Calculated properties

crystal & space group & functional & weight gain in the first step of silicon uptake [%] \\
\hline
LuMg2TaO6 & R3 & DFT (r2SCAN) & 8.3 \\